Mg$_{3}$Re–a-SiO$_{2}$ interface by DFT (r2SCAN) (remark: a learned potential made the glass) => effective work function 3.281 eV, work function of the separated electrode 3.399 eV
crystalline TiZrN2 on amorphous Al2O3 with 4.5 O/nm² between them by DFT (r2SCAN) (remark: a learned potential made the glass; this method failed its lab check) => effective work function 5.110 eV